Computed values

At the harmonic free energies on optB88-vdW//rev-vdW-DF2 level, an adlayer of atomic Cl on Si/Ti-terminated C54-TiSi2(131) (axes a < b < c) (1.11 nm² cell) (remark: not checked against measurements; rough, and ignores reactions) shows a coverage in equilibrium with 10 Pa of Cl2 at 400 °C of 9.0 per nm².
At the harmonic free energies on optB88-vdW//rev-vdW-DF2 level, an adlayer of atomic I on Si-terminated Mo5Si3(110) (1.01 nm² cell) (remark: not checked against measurements; rough, and ignores reactions) shows a coverage in equilibrium with 10 Pa of I2 at 200 °C of 7.0 per nm², a coverage in equilibrium with 10 Pa of I2 at 300 °C of 7.0 per nm² and a coverage in equilibrium with 10 Pa of I2 at 400 °C of 6.0 per nm².